Computed values

## W4CrMoN6 in P1, #1
DFT-PBE results
density of states within about 0.4 eV of the Fermi level: 0.518 states/eV per atom
spin polarisation near the Fermi level: 10.97 %
largest spin moment on one atom: 1.820 μB
energy of mixing from W2MoN3 and W2CrN3 in the Cm structure: -3.618 meV/atom

## Mn3SeTe2 in P-3m1, #164
DFT-PBEsol results
density of states within about 0.4 eV of the Fermi level: 0.692 states/eV per atom
spin polarisation near the Fermi level: -32.50 %
largest spin moment on one atom: 3.941 μB

## NiAs-type CrTe in P63/mmc
DFT (LDA) results
density of states within about 0.4 eV of the Fermi level: 0.573 states/eV per atom
spin polarisation near the Fermi level: 52.06 %
largest spin moment on one atom: 4.049 μB
measured: ordered moment = 2.45 μB (NiAs type, for Cr)

## Nb5C2N3 in P-6m2, #187
DFT-PBE results
density of states within about 0.4 eV of the Fermi level: 0.426 states/eV per atom

## CoPd2Ni in R3m, #160
WC results
density of states within about 0.4 eV of the Fermi level: 1.303 states/eV per atom
spin polarisation near the Fermi level: -63.33 %
largest spin moment on one atom: 1.951 μB

## Ti2CN in Pmmn, #59
optB88-vdW results
density of states within about 0.4 eV of the Fermi level: 0.280 states/eV per atom

## WTaS3Se in P3m1, #156, neutral native Ta interstitial, cell size N_atoms = 24
r2SCAN+rVV10 results
density of states within about 0.4 eV of the Fermi level: 0.300 states/eV per atom

## Pb2Si4C3Ge3 in Cm
DFT-PBE results
density of states within about 0.4 eV of the Fermi level: 0.285 states/eV per atom

## Ti3Rh5 in Pbam, #55, Rh-site Pd (next to 6 Rh and 6 Ti), 5% Pd substitution
DFT-PBE results
remark: doubtful: the average over energy may be far from the value at the Fermi level itself, and can even change the other way
density of states within about 0.4 eV of the Fermi level: 0.532 states/eV per atom

## ordered SnS1.5Te0.5 in Ima2, #46, neutral O at an interstitial site, cell size N_atoms = 24
DFT-PBEsol results
density of states within about 0.4 eV of the Fermi level: 0.157 states/eV per atom

## TaNbC2 in P-6m2
AM05 results
density of states within about 0.4 eV of the Fermi level: 0.740 states/eV per atom

## Ge3Si2C in Cm, #8, Ge-site Ga (next to 1 C), 1/18 substitution
DFT-PBE results
density of states within about 0.4 eV of the Fermi level: 0.100 states/eV per atom

## TiNb2MoN4 in P3m1, #156
RPBE results
density of states within about 0.4 eV of the Fermi level: 0.408 states/eV per atom

## BiVC2 in P3m1, #156, vanadium-site Zr (5-fold site), 12.5% Zr substitution
DFT (LDA) results
density of states within about 0.4 eV of the Fermi level: 0.451 states/eV per atom

## TaWMo2P4 in Amm2, #38
MS2 results
density of states within about 0.4 eV of the Fermi level: 0.439 states/eV per atom

## Hf4AlN3 in P63/mmc, #194
DFT-r2SCAN results
density of states within about 0.4 eV of the Fermi level: 0.228 states/eV per atom

## InGaNAs in Pmm2, #25, biaxially strained by -2% in the ordered crystal's own (100) plane
DFT-PBE results
density of states within about 0.4 eV of the Fermi level: 0.133 states/eV per atom

## Ta2Mo in Fmmm
DFT-PBEsol results
density of states within about 0.4 eV of the Fermi level: 0.871 states/eV per atom

## Co3Ni4Cu3 in P3m1
AM05 results
density of states within about 0.4 eV of the Fermi level: 0.972 states/eV per atom
spin polarisation near the Fermi level: -50.02 %
largest spin moment on one atom: 1.709 μB

## InAlBAs3 in P3m1, #156
PBE+D3 results
density of states within about 0.4 eV of the Fermi level: 0.068 states/eV per atom

## Heusler TiCo2Sn, Co-site Pd, 1/16 substitution
DFT-PBEsol results
density of states within about 0.4 eV of the Fermi level: 0.604 states/eV per atom
spin polarisation near the Fermi level: -1.87 %
net spin moment of the cell: 14.74 μB
largest spin moment on one atom: 1.040 μB

## CoTc in P4/mmm, #123
DFT-PBE results
density of states within about 0.4 eV of the Fermi level: 1.270 states/eV per atom
Drude plasma energy (mean over directions): 7.039 eV
Drude plasma energy (in the basal plane): 7.429 eV
Drude plasma energy (along c): 6.186 eV
resistivity times mean free path, ρλ (mean over directions): 4.794 10⁻¹⁶ Ω m²
resistivity times mean free path, ρλ (in the basal plane): 4.417 10⁻¹⁶ Ω m²

## Hf2ZrCN2 in P3m1, #156
DFT-PBEsol results
density of states within about 0.4 eV of the Fermi level: 0.277 states/eV per atom

## In6PAs3Sb2 in P3m1, #156, In-site Hg (site 1 of 6), 16.7% Hg substitution
PBE+D3(BJ) results
density of states within about 0.4 eV of the Fermi level: 0.500 states/eV per atom

## PtSSe in P3m1, neutral S vacancy (site 4 of 4), 36-atom cell
PBE+D3(BJ) results
density of states within about 0.4 eV of the Fermi level: 0.276 states/eV per atom

## ThRhSi3 in I4mm
r2SCAN+SOC results
density of states within about 0.4 eV of the Fermi level: 0.333 states/eV per atom

## Zr3C2N in P-31m, #162, C-site S (site 1 of 3), 1/12 substitution
PBE+rVV10L results
density of states within about 0.4 eV of the Fermi level: 0.344 states/eV per atom

## antiperovskite Ti3InN
DFT-PBE results
remark: doubtful
density of states within about 0.4 eV of the Fermi level: 1.040 states/eV per atom

## Mo3ReS8 in Pmm2, #25, S-site Cl (site 4 of 4), 1/16 substitution
DFT (LDA) results
remark: doubtful
density of states within about 0.4 eV of the Fermi level: 0.353 states/eV per atom

## FeNi3 in Fm-3m, #225
DFT-PBEsol results
density of states within about 0.4 eV of the Fermi level: 1.209 states/eV per atom
spin polarisation near the Fermi level: -51.08 %
largest spin moment on one atom: 2.776 μB
measured: FeNi3 (Cu3Au type (L1_2), Pm-3m): ordered moment = 2.97 μB (for Fe, 298 K, neutron diffraction and magnetization)

## CuHfTiSb3 in Pmm2, neutral Hf-on-Ti antisite, 24-atom cell
DFT-PBEsol results
density of states within about 0.4 eV of the Fermi level: 0.598 states/eV per atom

## V2Pt5NiSi8 in Pm, #6
DFT-PBEsol results
density of states within about 0.4 eV of the Fermi level: 0.486 states/eV per atom
spin polarisation near the Fermi level: 8.14 %
largest spin moment on one atom: 0.889 μB